First-principles data

Formula & System & Theory & Remark & ΔE_elec of reaction [eV] & Gibbs free energy change at 200 °C for gaseous reactants and products each at 1 bar [eV] & Gibbs free energy change at 300 °C for gaseous reactants and products each at 1 bar [eV] & Gibbs free energy change at 400 °C for gaseous reactants and products each at 1 bar [eV] \\
\hline
overall ALD reaction MoBr4(g) + 2 CH3OH(g) → Mo(s) + 2 HCHO(g) + 4 HBr(g) & - & rev-vdW-DF2 & this method missed its lab check, putting depositions too far uphill & 3.15 & 0.78 & 0.41 & 0.04 \\
the reaction Ru(acac)2(CO)2(g) + 3 N2H4(g) → Ru(s) + 6 HCN(g) + 6 CO(g) + 10 H2(g) & acac: acetylacetonate & r2SCAN+rVV10//rev-vdW-DF2 & this method missed its lab check, putting depositions too far uphill & 17.59 & 2.41 & -0.14 & -2.70 \\
reaction IrH(CO)4(g) + 4 O3(g) → Ir(s) + 4 CO2(g) + 1/2 H2(g) + 4 O2(g) & - & r2SCAN+rVV10//rev-vdW-DF2 & this method missed its lab check, putting depositions too far uphill & -17.35 & -19.17 & -19.57 & -19.96 \\